| Compound | System | Functional | Remark | Bader atomic charge q(Mo) in the electronic ground state [e] | Final-state Bader charge of Mo, including the core-hole charge [e] |
|---|---|---|---|---|---|
| bare Mo(110) slab | surface Mo atom (bonded to 10 Mo, and to 2 C of the adsorbate; 0.1 Å above the adsorbate-free surface's top heavy atom; one of 2 alike) beside intact adsorbed RuCp2, surface concentration Γ = 0.89 nm⁻² | r2SCAN on r2SCAN+rVV10 geometries | partly dissociated, with a bond stretched by over 18% | 0.22 | -0.22 |